Simulation summary

crystal & system & theory & remark & N 1s core ionization energy (relative to the vacuum level of the surface with no adsorbate, calibrated using one experimental peak) [eV] \\
\hline
clean m-HfO2(001) & N atom (in C6H16NSi; bonded to 2 C and Si) of reacted SiH3(NiPr2) (split into C6H16NSi (on Hf and O) and H (on Hf)), coverage = 0.95/nm2 & HSE06 ΔSCF on r2SCAN+rVV10 geometries & its lab check passed, but had no case like this; the surface is metastable, as it has a lower form; other products may be lower & 403.86 \\